Computed values

Formula; Case; Functional; Remark; Polar displacement at the film center normalized to the bulk value (along the bulk polar direction) [%]; mid-film cation–anion polar displacement (in-plane magnitude) [Å]; Polar displacement of cations relative to anions at the film center, toward the positive surface [Å]
polar o-phase (Pca21) Hf₀.₅Zr₀.₅O₂ (111) film with 5 layers of metal ions and vacuum on both sides; polar axis c, Hf and Zr in alternate planes, with 1 × (3 O replaced by 2 N) on each face per 45 Å² cell; r2SCAN+rVV10; not checked against measurements; 72; 0.209; 0.060